DFT results

We ran r²SCAN with semicore states on an O atom (bonded to 1 In and 2 Ga at 1.85 to 2.15 Å) in a-InGaZnO₄ model prepared by cooling at 270 K/ps (quenched sample no. 1, free of defects) (remark: such values missed their lab check; a learned potential made the glass) and found that its C_Q (e²qQ/h) of ¹⁷O is 6.42 MHz.